First-principles data

With PBEsol, we obtain for post-perovskite magnesium metasilicate (+2% strain along [010], no Poisson relaxation) a computed band gap of 4.69 eV. Measurements on unstrained MgSiO3 (enstatite, Pbca) find a band gap of 8.8 eV (300 K, normal-incidence specular reflectance).
Calculations on NaRb2AsF6 (space group Fm-3m) with G0W0+BSE yield a binding energy of the lowest direct exciton of 1.760 eV, an energy of the lowest bright exciton of 5.772 eV and a refractive index at 589 nm with excitons of 1.564.
Calculations on AlTiMg2 (space group P4/mmm) with r²SCAN yield a formation energy of -0.08 eV per atom.
With r²SCAN+D3(BJ)-ATM, we obtain for ZrBi2SrO6 (space group R3) a formation energy of -2.38 eV per atom.
With PET-OMat-S (machine-learned potential), we obtain for ordered CsNa0.5Li0.5S (space group P-4m2) a bulk modulus of 20 GPa.
With r²SCAN, we obtain for CuBeGe2As4 (space group I-42m) a density of states within about 0.2 eV of the Fermi level of 0.377 states/eV per atom.
With r²SCAN0, we obtain for ordered K2NaAs0.5Sb0.5 (space group P-6m2) a computed band gap of 1.63 eV.
Calculations on ordered InP0.8As0.2 (space group Imm2) with r²SCAN+D3(BJ) yield a hole mass (harmonic mean over directions) of 0.161 m_e.
Calculations on ordered Cd0.6Mg0.4S0.2Te0.8 (space group R3m) with PET-OMAD-S+D3(BJ) (machine-learned potential) yield a volume of 30.5 Å³ per atom.
With r²SCAN, we obtain for BaMgSi (space group Pnma) (remark: without LO-TO splitting) a highest zone-center phonon of 266 cm⁻¹.
With r²SCAN, we obtain for InTi3O (space group Pm-3m) a density of states within about 0.4 eV of the Fermi level of 0.789 states/eV per atom, a spin polarisation near the Fermi level of 19.75 % and a largest spin moment on one atom of 0.686 μB.
Calculations on MnPtCaSi2 (space group I-4m2) with HSE06 (remark: without LO-TO splitting) yield a highest zone-center phonon of 372 cm⁻¹.
Calculations on AlRb2H5 (space group P4/mmm) (cell parameters taken from Cs2AlH5) with HLE16 yield a mean electronic relative permittivity of 2.387, a long-wavelength refractive index (mean over directions) of 1.545 and a birefringence (extraordinary less ordinary index) of 0.128.
With r²SCAN, we obtain for cubic rhenium(VI) oxide (space group Pm-3m) (pressurized to 6 GPa) (remark: without LO-TO splitting) a highest zone-center phonon of 750 cm⁻¹.
With AM05, we obtain for In7As2Sb5 (space group R3m) (+1.5% uniaxial strain along [11-20]) a computed band gap of 0.00 eV.
Calculations on ZnCuTiMg (space group F-43m) (+2% isotropic strain within the (110) plane) with LDA yield a volume of 14.9 Å³ per atom.